First-principles data

According to PBEsol+D3(BJ), Sr4Al3GaGe4 (P-6m2, hexagonal) (remark: doubtful: it includes the strain energy of another functional's geometry) has an energy of mixing from SrAlGe and SrGaGe in the P-6m2 structure of 0.635 meV/atom.